According to r2SCAN, IrLu2O5 (space group C2/m, No. 12) has a volume per atom of 12.7 Å³ per atom.
According to r2SCAN, Zr3VPd4Pb4 (space group P-43m) has a bulk elastic modulus of 113 GPa.
At the r2SCAN level, AlAsO4 (space group P-421m) shows a bulk elastic modulus of 237 GPa. When AlAsO4 (trigonal, P3121) is measured, the bulk modulus is 36 GPa.
According to r2SCAN+U, Y2Mn2O5 (space group Pnnm) has a volume per atom of 13.7 Å³ per atom.